Compound & Symmetry & Functional & Formation energy from the elements [eV/atom] \\
\hline
Ga₅B₃N₇P & P3m1, no. 156 & r²SCAN+rVV10 & -0.43 \\
SrHfFe₄Ge₄ & C2/m, no. 12 & DFT-PBEsol & -0.31 \\
CaLaAgSSe₂ & Cmcm, no. 63 & DFT-PBEsol & -1.54 \\
MgCu₃S₂Se₂ & R3m, no. 160 & MACE-MPA-0 (machine-learned potential) & -0.38 \\